1. ZnMgSr2 [Fm-3m]: DFT (PBEsol) lowest zone-center optical phonon frequency (negative if imaginary) 63.28 cm⁻¹
2. MoNbTa2Se8 [P-6m2], niobium-site vanadium, 1/4 substitution: r²SCAN+D3(BJ) maximum local spin moment 1.541 μB
3. Ca5Se4Te (001) surface [I4/m], thickness t = 11.9 Å: PBEsol+D3 electron affinity χ 2.38 eV
4. BeMgSi2P4 [I-4]: HSE06 hybrid DFT formation energy -0.42 eV/atom
5. Mo4Co2NbTa2 [C2/m]: DFT (PBEsol) net magnetic moment μ 0.25 μB per atom
6. Ga2ZnPdLa (100) surface [I-4m2], thickness t = 4.3 Å: SevenNet-0 (machine-learned potential) γ_surf 0.85 J/m^2
7. CsAcTe2 [R-3m], (11-20) surface, 4.8 Å film: r2SCAN meta-GGA ionization potential 4.92 eV
8. wolframite-type FeMoO4 [P2/c], (110) surface, 7.1 Å film: HSE06 hybrid DFT (remark: doubtful: the run may have ended in a false, metastable or unconverged electronic or spin state) maximum local spin moment 3.937 μB
9. SnPd2Y [P63/mmc]: DFT (PBEsol) (remark: without LO-TO splitting) maximum zone-center phonon frequency (no LO-TO splitting) 185 cm⁻¹
10. V6MoAl [Pm-3]: r²SCAN+SOC density of states within about 0.4 eV of the Fermi energy 1.002 states/eV per atom
11. Ag3AsS4 [Pmn21]: HSE06 hybrid DFT strong-absorption edge at α = 10 × 10⁴ cm⁻¹ 2.532 eV, optical reflectance for 589 nm light 24.77 %, real part of the complex refractive index at 589 nm 2.961, 589 nm extinction coefficient 0.236, real part of the complex refractive index at 193 nm 2.113, 193 nm extinction coefficient 1.178
12. Zr2CSi (100) surface [Pmn21], thickness t = 4.8 Å: TM workfunction 3.47 eV
13. NiNb8 (100) surface [I4/mmm], thickness t = 4.8 Å: BEEF-vdW workfunction 3.93 eV
14. In4AuBa2Ge3 [P-4m2], neutral indium antisite on the barium site (In_Ba), relative to the pure elements, supercell of 30 atoms: r²SCAN+SOC (remark: doubtful: it includes the strain energy of another functional's geometry) E_f 2.64 eV
15. Cu11Sb3 [Pm], copper-site cobalt (Co_Cu) (site 6 of 6), 1/22 substitution: DFT (PBEsol) energy of substitution 0.47 eV
16. InRuLa3, (10-10) slab, thickness ≈ 13 Å, indices referred to the ordered cell, Sc substituted for the outermost La: HSE06 hybrid DFT density of states within about 0.2 eV of the Fermi energy 0.549 states/eV per atom
17. AlWTi2 (110) surface [Fm-3m], thickness t = 11.1 Å: AM05 density of states within about 0.2 eV of the Fermi energy 0.952 states/eV per atom
18. GaCuLa [P31m]: r2SCAN meta-GGA a-axis length 7.186 Å, unit cell dimension c 4.188 Å
19. Zn2IrGe [P63/mmc]: r²SCAN+rVV10 density of states within about 0.2 eV of the Fermi energy 0.183 states/eV per atom
20. Al4AuPt [P4/mmm], aluminum-site cadmium (Cd_Al), 1/16 substitution: PET-MAD-S 1.6 (machine-learned potential) energy of substitution 1.22 eV
21. cubic Laves phase LaAl2 [Fd-3m], Ge substituting for Al, 1 in 16: HSE03 density of states within about 0.4 eV of the Fermi energy 0.477 states/eV per atom
22. AgPtY [Cmcm]: r2SCAN meta-GGA density of states within about 0.2 eV of the Fermi energy 0.406 states/eV per atom
23. Hf4CN (100) surface [I41md], thickness t = 7.5 Å: r2SCAN meta-GGA average distance from each atom to its closest neighbor 2.204 Å, film thickness (nucleus to nucleus) 6.577 Å, shortest nearest-neighbor distance 2.155 Å
24. CuAcF6 (11-20) surface [R-3m], thickness t = 3.6 Å: HSE06 hybrid DFT maximum local spin moment 1.209 μB